Calculated properties

compound  symmetry  case  theory  remark  result
orthorhombic Sc₂HfLa₆  Immm  -  DFT (PBEsol)  -  V/N 29.7 Å^3/atom
TlF  Pbcm  sheet, 1 layer  r2SCAN+rVV10  -  cleaving energy 0.32 J/m^2
Pd3SeSTe4  Cm  Sb substituting for Te (site 1 of 4), 1 in 12  r2SCAN meta-GGA  -  a-axis length 12.34 Å; cell length b 3.957 Å; unit cell dimension c 8.662 Å; average bond length at the dopant site (3 nearest neighbors) 2.681 Å; relative change in volume per atom -0.383 %
hexagonal Ti₃Hf₃Ge₂Si (101̄0)  P6̄2m  12.1 Å thick  optB88-vdW  -  work function φ 3.94 eV
Co2AlSi2  P-3m1  Cu substituting for Al, 1 in 6  r2SCAN meta-GGA  -  a-axis length 3.887 Å; unit cell dimension c 4.584 Å; average bond length at the dopant site (6 nearest neighbors) 2.359 Å; relative change in volume per atom -0.328 %
hexagonal ZnBa  P6₃/mmc  -  r2SCAN meta-GGA  -  a-axis length 4.690 Å; unit cell dimension c 16.85 Å; mass density 4.193 g cm⁻³; mean nearest-neighbour (NN) spacing 3.061 Å; minimum interatomic distance 2.708 Å
orthorhombic Ni₂TaTiSi₂ (010)  Amm2  5.9 Å thick  DFT-LDA  -  density of states N(E) averaged over approximately E_F ± 0.2 eV 0.966 states/eV per atom
orthorhombic Zr₆NO₂ (001)  Pnnm  14.6 Å thick  HSE06 hybrid DFT  -  density of states N(E) averaged over approximately E_F ± 0.2 eV 0.430 states/eV per atom
SrSbO2Cl  Cmcm  neutral Sb-on-Sr antisite, 30-atom cell, from the pure elements  HSE06 hybrid DFT  doubtful: it includes the strain energy of another functional's geometry  formation enthalpy 6.66 eV
rhombohedral Na₂KSbCl₆  R3  Cd substituting for Na (site 1 of 2), site fraction 1/8  r2SCAN meta-GGA  -  total magnetization of the cell 0.998 Bohr magnetons; maximum atom-resolved spin moment 0.128 Bohr magnetons
rhombohedral AlAg₆ (0001)  R3̄  11.6 Å thick  DFT-LDA  doubtful: it includes the strain energy of another functional's geometry  γ_surf 1.33 J/m^2
hexagonal SnPt₂Si₂  P6₃/mmc  Al substituting for Sn, site fraction 1/8  BLYP  doubtful: it includes the strain energy of another functional's geometry  energy of substitution -1.28 eV
tetragonal Ga₄PdSc₅ (110)  P4/mmm  7.0 Å thick  r2SCAN meta-GGA  -  density of states N(E) averaged over approximately E_F ± 0.2 eV 1.057 states/eV per atom
trigonal Bi₂AgPt  P3̄m1  -  r2SCAN meta-GGA  -  V/N 24.6 Å^3/atom
tetragonal InMgBa₄ (110)  P4/mmm  12.0 Å thick  HSE06 hybrid DFT  -  work function φ 2.53 eV
hexagonal In₉Co₂Ca  P6/mmm  Fe substituting for Co, site fraction 1/6  r2SCAN meta-GGA  -  energy of substitution 0.77 eV
tetragonal AlRh₄La₂Ge₃  P4̄m2  neutral missing Al atom, 40 atoms/cell  DFT (PBEsol)  -  density of states N(E) averaged over approximately E_F ± 0.4 eV 0.627 states/eV per atom
cubic CoRhMnSi  F4̄3m  -  DFT (PBEsol)  -  magnetization M 1.25 μ_B/atom
Mg2YSi2  P4/mmm  neutral Si-on-Mg antisite (site 2 of 2), 30-atom cell, from the pure elements  DFT-LDA  doubtful: it includes the strain energy of another functional's geometry  formation enthalpy 1.03 eV
orthorhombic ZnMg₄Sr  Pmma  neutral missing Mg atom (next to 8 Mg, 2 Sr and 2 Zn), 24 atoms/cell  HSE06 hybrid DFT  -  density of states N(E) averaged over approximately E_F ± 0.4 eV 0.431 states/eV per atom
trigonal MgCa₂O₃ (112̄0)  P3̄m1  8.1 Å thick  sX-LDA  -  EA 1.63 eV
orthorhombic Co₂USi₂  Fmmm  neutral antisite Co on the Si sublattice, 30-atom cell, μ_i = μ_i(pure element)  DFT (PBEsol)  -  formation enthalpy 1.30 eV
W2Cr  Cmcm  (001) surface, 10.9 Å film  r2SCAN meta-GGA  -  work function φ 4.81 eV
tetragonal AgPd₆Sb  P4/mmm  -  r2SCAN meta-GGA  -  a-axis length 5.601 Å; unit cell dimension c 4.032 Å